1. trigonal GaB2P2Sb (P3m1), (11-20) surface, 3.6 Å film: r²SCAN electron affinity 3.98 eV